DFT results

## V2Sn (space group No. 139), +2% biaxial strain parallel to (100)
r2SCAN meta-GGA results
electronic DOS in a window of about ±0.2 eV centered on the Fermi energy: 0.612 states/eV per atom
Fermi velocity averaged over the Fermi surface: 3.466 10⁵ m/s
strain-induced change in total energy: 8.845 meV atom⁻¹
average in-plane stress (tensile positive): 4.575 GPa

## LiPdAl2 (space group No. 225)
HSE06 hybrid DFT results
electronic DOS in a window of about ±0.2 eV centered on the Fermi energy: 0.192 states/eV per atom
Fermi velocity averaged over the Fermi surface: 12.53 10⁵ m/s

## HfTiMnNi (space group P4mm)
AM05 results
electronic DOS in a window of about ±0.2 eV centered on the Fermi energy: 0.759 states/eV per atom
Fermi velocity averaged over the Fermi surface: 3.205 10⁵ m/s

## Sc2AsS (space group R-3m)
LAK results
electronic DOS in a window of about ±0.2 eV centered on the Fermi energy: 0.386 states/eV per atom
Fermi velocity averaged over the Fermi surface: 6.132 10⁵ m/s

## ZrLiSi (space group No. 187)
DFT-LDA results
electronic DOS in a window of about ±0.2 eV centered on the Fermi energy: 0.634 states/eV per atom
Fermi velocity averaged over the Fermi surface: 2.663 10⁵ m/s

## Mo4Ni3 (space group No. 191)
vdW-DF3-opt1 results
electronic DOS in a window of about ±0.2 eV centered on the Fermi energy: 1.128 states/eV per atom

## NiAu3 (space group No. 123)
WC results
electronic DOS in a window of about ±0.2 eV centered on the Fermi energy: 0.559 states/eV per atom
Fermi velocity averaged over the Fermi surface: 5.282 10⁵ m/s

## ZrCuIn (space group No. 216)
DFT-LDA results
electronic DOS in a window of about ±0.2 eV centered on the Fermi energy: 0.129 states/eV per atom
G_H: 64.30 GPa
Hill Young's modulus E_H: 164.1 GPa
second-order elastic constant C11: 222.6 GPa
second-order elastic constant C12: 71.76 GPa
second-order elastic constant C44: 57.80 GPa

## Hf2O (space group Pnnm)
r2SCAN+SOC results
electronic DOS in a window of about ±0.2 eV centered on the Fermi energy: 0.263 states/eV per atom

## V2Pt3 (space group No. 139)
DFT-LDA results
electronic DOS in a window of about ±0.2 eV centered on the Fermi energy: 0.688 states/eV per atom

## La2PtAuZn4 (space group No. 38)
HSE12 results
electronic DOS in a window of about ±0.2 eV centered on the Fermi energy: 0.371 states/eV per atom

## AuAg2Zn (space group No. 119)
r2SCAN meta-GGA results
electronic DOS in a window of about ±0.2 eV centered on the Fermi energy: 0.265 states/eV per atom
Fermi velocity averaged over the Fermi surface: 13.56 10⁵ m/s
isotropically averaged Drude plasma energy: 8.928 eV
Drude plasma frequency for light polarized in the basal plane: 8.721 eV
intraband plasma frequency ω_p (E ∥ c): 9.329 eV
ρ × λ (directional average): 8.528 10⁻¹⁶ Ω m²

## VNb (space group No. 65), at the lattice parameters of TaNb
DFT-LDA results
electronic DOS in a window of about ±0.2 eV centered on the Fermi energy: 1.947 states/eV per atom
Fermi velocity averaged over the Fermi surface: 3.575 10⁵ m/s

## Ni2AuAl (space group No. 123)
WC results
remark: doubtful: the average over energy may be far from the value at the Fermi level itself, and can even change the other way
electronic DOS in a window of about ±0.2 eV centered on the Fermi energy: 0.379 states/eV per atom
Fermi velocity averaged over the Fermi surface: 2.582 10⁵ m/s

## Nb2Pd (space group No. 129)
MS-PBEl results
electronic DOS in a window of about ±0.2 eV centered on the Fermi energy: 0.804 states/eV per atom

## A15 Nb3Si (space group Pm-3n), +1% biaxial strain in the (001) plane
r2SCAN meta-GGA results
electronic DOS in a window of about ±0.2 eV centered on the Fermi energy: 1.273 states/eV per atom
strain-induced change in total energy: 3.028 meV atom⁻¹
average in-plane stress (tensile positive): 3.082 GPa

## ZnZrRuRh (space group F-43m)
r2SCAN meta-GGA results
electronic DOS in a window of about ±0.2 eV centered on the Fermi energy: 0.650 states/eV per atom
Fermi velocity averaged over the Fermi surface: 4.498 10⁵ m/s
isotropically averaged Drude plasma energy: 5.136 eV
ρ × λ (directional average): 9.678 10⁻¹⁶ Ω m²

## yttrium disilicide (space group No. 191)
DFT (PBEsol) results
electronic DOS in a window of about ±0.2 eV centered on the Fermi energy: 0.602 states/eV per atom
Fermi velocity averaged over the Fermi surface: 6.547 10⁵ m/s

## ScRh2NiB (space group P4/mmm), +1.5% biaxial strain in the (110) plane
TPSS results
electronic DOS in a window of about ±0.2 eV centered on the Fermi energy: 0.062 states/eV per atom

## NiGaSn (space group No. 216)
LDA (VWN) results
electronic DOS in a window of about ±0.2 eV centered on the Fermi energy: 0.368 states/eV per atom
Fermi velocity averaged over the Fermi surface: 8.947 10⁵ m/s

## AuAgIn2O4 (space group No. 187), under 4 GPa
DFT-LDA results
electronic DOS in a window of about ±0.2 eV centered on the Fermi energy: 0.119 states/eV per atom

## ordered Zr0.5Ti0.5Mn2 (space group No. 216)
DFT-LDA results
electronic DOS in a window of about ±0.2 eV centered on the Fermi energy: 1.713 states/eV per atom
largest on-site spin moment: 0.000 μ_B

## BaAgCu (space group No. 187)
HSE06 hybrid DFT results
electronic DOS in a window of about ±0.2 eV centered on the Fermi energy: 0.415 states/eV per atom
Fermi velocity averaged over the Fermi surface: 5.552 10⁵ m/s

## hexagonal Mn3Ge (space group No. 194), -1.2% biaxial strain parallel to (11-20)
DFT (PBEsol) results
electronic DOS in a window of about ±0.2 eV centered on the Fermi energy: 1.276 states/eV per atom
near-E_F spin polarization: 51.68 %
largest on-site spin moment: 1.439 μ_B
strain-induced change in total energy: 3.427 meV atom⁻¹
average in-plane stress (tensile positive): -3.993 GPa
expt.: unstrained Mn3Ge (hexagonal, P63/mmc): ordered moment = 2 μB (for Mn, neutron diffraction)